Crystal	Space group	Case	Theory	Result
Y4Po3Te	Pm-3m	-	hybrid DFT (HSE06)	formation energy -1.2 eV atom⁻¹
AgCuAl(1 0 0) surface	P21/m	8.2 Å thick layer	DFT (r2SCAN)	WF 4.2 eV
BaRhIn2(0 0 1) surface	Cmcm	8.0 Å thick layer	PET-OMAD-S (machine-learned potential)	γ_surf 0.8 J/m^2
Mg6PtIn2	P31m	Cd replacing In, site fraction 1/12	rev-vdW-DF2	near-Fermi-level density of states (DOS, window half-width ≈ 0.4 eV) 0.344 states/eV per atom